[r²SCAN] Ba₄CrCoAs₄ (space group P1̄, no. 2): net magnetic moment μ = 0.00 Bohr magnetons per atom
[GGA-PBEsol] potassium azide (KN₃) (space group P4/mmm, no. 123): net magnetic moment μ = 0.00 Bohr magnetons per atom
[r²SCAN] Ca₂BN₂Cl (space group R3̄m, no. 166): net magnetic moment μ = 0.00 Bohr magnetons per atom
[r²SCAN] LiFeAs (space group P4/nmm): net magnetic moment μ = 0.00 Bohr magnetons per atom
[r²SCAN] NpPtBi (space group F4̄3m, no. 216): net magnetic moment μ = 0.00 Bohr magnetons per atom
[r²SCAN] PaIrGe (space group Pnma, no. 62): net magnetic moment μ = 0.00 Bohr magnetons per atom
[r²SCAN] Ta4C2N (space group P63/mmc): net magnetic moment μ = 0.00 Bohr magnetons per atom
[r²SCAN] PrRhTe (space group I4₁md, no. 109) (remark: 4f moments left out): net magnetic moment μ = 0.00 Bohr magnetons per atom